Within PBEsol at r²SCAN's lattice, interstitial H next to interstitial H in alpha-Al2O3 in R-3c (charge +2, C1 symmetry, local vibrational mode: the 3rd highest of 6, a bend or wag of H across its bond to O) is found to have a harmonic wavenumber of 1261 cm-1.